{"formula": "AlMnVB₂", "sg": "Amm2, no. 38", "xc": "r2SCAN", "plasma frequency [eV]": 2.55, "rms Fermi velocity [×10⁵ m/s]": 2.12, "resistivity times mean free path [×10⁻¹⁶ Ω m²]": 19.0, "lowest plasma frequency [eV]": 1.50, "highest plasma frequency [eV]": 3.07, "resistivity times mean free path along best axis [×10⁻¹⁶ Ω m²]": 14.6}
{"formula": "CrNb₃P₆O₂₄", "sg": "R3, no. 146", "xc": "r2SCAN+U", "shear modulus [GPa]": 43.8, "Young's modulus [GPa]": 108, "Poisson ratio": 0.23, "density [g/cm³]": 3.14, "hydrostatic bulk modulus [GPa]": 64.5, "universal anisotropy index": 1.5}
{"formula": "In₃AuCa₃Si₂", "sg": "P-62m, no. 189", "xc": "r2SCAN", "nearest neighbours (In–Si) [Å]": 2.78, "nearest neighbours (Au–In) [Å]": 2.90, "nearest neighbours (Ca–Au) [Å]": 3.05}
{"formula": "Tl2Mn2SnS6", "sg": "C2/m", "xc": "r2SCAN", "field gradient Vzz (Tl) [×10²¹ V/m²]": -11.2, "field gradient's asymmetry (Tl)": 0.12, "field gradient Vzz (Mn) [×10²¹ V/m²]": 0.49, "field gradient's asymmetry (Mn)": 0.02, "quadrupole coupling size (Mn) [MHz]": 3.94, "highest NQR line (Mn) [MHz]": 1.18}
{"formula": "Ir₃CoSc₂Si₄", "sg": "P-4m2, no. 115", "xc": "r2SCAN", "quadrupole coupling size (Co) [MHz]": 17.2, "highest NQR line (Co) [MHz]": 3.68}
{"formula": "RhPbCsCl₆", "sg": "P312, no. 149", "xc": "r2SCAN+rVV10", "mean Bader charge (Cs) [e]": 0.90, "mean Bader charge (Pb) [e]": 1.33, "mean Bader charge (Rh) [e]": 1.05, "mean Bader charge (Cl) [e]": -0.55}
{"formula": "Pr₃CCl₅", "sg": "C2/c, no. 15", "xc": "r2SCAN+rVV10 shifted to the HSE06 gap", "remark": "4f levels left out", "onset of direct absorption at 1 per μm [eV]": 3.20, "theoretical onset above band gap [eV]": 0.06, "onset of direct absorption at 10 per μm [eV]": 3.26, "direct absorption at 589 nm [per μm]": 0.00, "efficiency of an ideal solar cell 0.5 μm thick by direct absorption [%]": 2.7}
{"formula": "Ir₂Cu₂Ca₅O₁₂", "sg": "P1, no. 1", "xc": "r2SCAN", "bulk modulus [GPa]": 100}
{"formula": "Pd₂BiF₁₁", "sg": "I4/mcm, no. 140", "xc": "r2SCAN", "theoretical least direct gap with spin-orbit coupling [eV]": 1.26}
{"formula": "GeTaSe₄", "sg": "C2/m, no. 12", "xc": "r2SCAN+rVV10", "absorption of a small sphere in water (400 to 700 nm) [μm²/μm³]": 17, "absorption of a small sphere in water (700 to 1350 nm) [μm²/μm³]": 5.9}
{"formula": "LiRuGa2", "sg": "Fm-3m", "xc": "r2SCAN", "shear modulus [GPa]": 46.3, "Young's modulus [GPa]": 124, "Poisson ratio": 0.34, "density [g/cm³]": 7.61, "hydrostatic bulk modulus [GPa]": 132, "universal anisotropy index": 6.2}
{"formula": "Sn₆Ni₄Sc", "sg": "I-42m, no. 121", "xc": "r2SCAN", "nearest neighbours (Ni–Sn) [Å]": 2.51, "nearest neighbours (Sc–Sn) [Å]": 3.06}